Calculated properties

Rb₂(NH₂)Cl in P2₁/m by r2SCAN+rVV10 → average volume per atom 19.5 Å3/atom
ZrW2O7 in P21/c by r2SCAN+rVV10 → crystal density 8.13 g cm⁻³, E_hull (compound itself excluded from the hull) 56 meV atom⁻¹, cohesive energy 6.95 eV atom⁻¹, density of states at the Fermi level 0.14 per eV per atom
Al₄GeC₂ in R3̄m by r²SCAN → net spin moment 0.00 μ_B/atom
NaTlBr4 in P21/c by r2SCAN+rVV10 → crystal density 4.67 g cm⁻³, E_hull (compound itself excluded from the hull) 16 meV atom⁻¹, cohesive energy 2.54 eV atom⁻¹
Li₂Mn₂GaTe₅ in Cc by r²SCAN → average volume per atom 30.6 Å3/atom
Mn₂Ir in Cmmm by r²SCAN → largest atom-resolved magnetic moment 3.68 Bohr magnetons, magnetic polarization J 0.00 T, magnitude of the spin polarization at the Fermi level 0.00 %, energy change from FM to the most stable non-FM ordering -301 meV per magnetic atom
Zr2(PO2F2)2(PO3F)(PO4)F in P21/m by HSE06 → theoretical energy band gap 6.37 eV
ordered Ba₀.₅Ca₀.₅S in I4₁/amd by r²SCAN → average volume per atom 28.4 Å3/atom
TaWO₅ in Pba2 by r2SCAN+U → bulk elastic modulus 197 GPa
BeSc2SiO6 in P21/c, (110) surface by r²SCAN → ionization potential 6.52 eV
Bi₂FeO₅ in P42₁2 by r2SCAN+U → formation energy -1.29 eV atom⁻¹
BaMgSn₂Se₆ in Pccn, without spin polarization by r²SCAN → crystal density 4.33 g cm⁻³, cohesive energy 3.55 eV atom⁻¹
Zn3In2N4 in P3m1 by r²SCAN → crystal density 6.28 g cm⁻³, E_hull (compound itself excluded from the hull) 10 meV atom⁻¹, cohesive energy 3.20 eV atom⁻¹, density of states at the Fermi level 0.02 per eV per atom
orthorhombic perovskite BiInO₃ in Pna2₁ by r²SCAN → net spin moment 0.00 μ_B/atom
MnCuZnP₂ in Pm by r2SCAN+rVV10 → crystal density 5.27 g cm⁻³, E_hull (compound itself excluded from the hull) 70 meV atom⁻¹, cohesive energy 3.56 eV atom⁻¹, density of states at the Fermi level 0.24 per eV per atom
CuBeO₂ in P4₂/mmc, transition: Néel by HSE06 fit to orders, Monte Carlo → Néel point from a fit to magnetic orders with the HSE06 hybrid functional 29 K
LiCdBi in Pnma by r2SCAN+rVV10 → crystal density 7.22 g cm⁻³, E_hull (compound itself excluded from the hull) 54 meV atom⁻¹, cohesive energy 2.10 eV atom⁻¹, density of states at the Fermi level 0.04 per eV per atom
BiSb₂Se₅ in P3̄m1 by r2SCAN+rVV10 → net spin moment 0.00 μ_B/atom
ThCr2Si2 in I4/mmm, (110) surface by r²SCAN → work function Φ 3.52 eV
Gd₂RuO₅ in P2₁/c by r2SCAN+rVV10 → crystal density 8.64 g cm⁻³, E_hull (compound itself excluded from the hull) 53 meV atom⁻¹, cohesive energy 6.51 eV atom⁻¹, density of states at the Fermi level 0.11 per eV per atom
La3Th4Ga3 in P4bm by r²SCAN → theoretical energy band gap 0.00 eV
Ra₃SrSi₂O₈ in P3̄m1 by r²SCAN → crystal density 6.70 g cm⁻³, E_hull (compound itself excluded from the hull) 19 meV atom⁻¹, cohesive energy 5.91 eV atom⁻¹
MoRu2Cu in P4/mmm by r²SCAN → net spin moment 0.20 μ_B/atom
LiI in P63mc, (21-30) surface by r²SCAN → surface energy σ 0.15 J m-2